Computed values

* aluminum nitride, Fe-for-Al substitution (Fe_Al), neutral defect with 5 unpaired electrons, concentration 1 × 10²⁰ cm⁻³, directionally averaged: r2SCAN + T-matrix and Boltzmann transport (remark: this method missed its lab check; leaves out scattering by the defect's spin or reorientation) reduction of the lattice thermal conductivity at 300 K 43 %, added thermal resistivity at 300 K 2.2 m K/kW
* scandium trialuminide (space group Pm3̄m), S bound to the Al vacancy, sulfur with 8 Al and 4 Sc in its coordination shell: PBEsol on rescaled r2SCAN geometries (remark: not checked against measurements) binding energy of interstitial S to the vacancy (positive if they attract, without zero-point energy) 3.14 eV, binding energy of interstitial S to the vacancy (positive if they attract, with zero-point energy from r2SCAN) 3.15 eV